At the PBE level, the (11-20) surface of CrNbC2 in P-6m2 (5.8 Å film) (remark: doubtful) shows an E_vac − E_F of 3.81 eV.
According to rev-vdW-DF2, a (001)-oriented film of VC (roughly 8 Å in thickness, outermost V sites occupied by Ti) has an E_vac − E_F of 4.29 eV.
At the PBEsol level, Ba3Al2Si2(010) surface in Immm, #71 (7.5 Å thick film) shows an E_vac − E_F of 3.15 eV.
At the PBE level, the (100) surface of WMo in Cmmm (7.9 Å film) shows an E_vac − E_F of 4.07 eV.
According to r2SCAN, Mg2Sn2As3(11-20) surface in R3m, #160 (4.0 Å thick film) has an E_vac − E_F of 4.81 eV.
At the r²SCAN+rVV10 level, AuIn2(100) surface in P4/nmm, #129 (3.5 Å thick film) shows an E_vac − E_F of 4.10 eV.
When Al (Fm-3m) is measured, the work function is 4.28 eV (clean metal electrode). According to PBE, hcp Al(10-10) surface in P6_3/mmc, #194 (7.4 Å thick film) has an E_vac − E_F of 4.25 eV.
According to r2SCAN, a freestanding sheet of ordered Zr0.5Ti0.5Te2 in P2/m, #10 (1-layer) has an E_vac − E_F of 4.90 eV.
According to optB88-vdW, Pd6GeSi2(10-10) surface in P-62m, #189 (17.0 Å thick film) has an E_vac − E_F of 4.73 eV.
According to PBEsol, a (110)-oriented surface of petříčekite (CuSe2) (7.9 Å thick film) has an E_vac − E_F of 5.16 eV.
According to PBE, a (001)-oriented film of Fe (roughly 7 Å in thickness, outermost Fe sites occupied by Mn) has an E_vac − E_F of 3.82 eV.
According to PBEsol, Fe3NiB2(110) surface in Fmm2, #42 (7.2 Å thick film) has an E_vac − E_F of 4.52 eV.
According to r2SCAN, the (001) surface of W2MoSi6 in C222 (6.6 Å film) has an E_vac − E_F of 4.21 eV.
At the PBEsol level, VSiC2(11-20) surface in P3m1, #156 (4.7 Å thick film) shows an E_vac − E_F of 4.64 eV.
According to PBE, L12 Au3Li(111) surface (6.9 Å thick film) has an E_vac − E_F of 4.31 eV.
According to r²SCAN+rVV10, a sheet of 1T-CrTe2 in P-3m1 (3 layers) has an E_vac − E_F of 5.56 eV.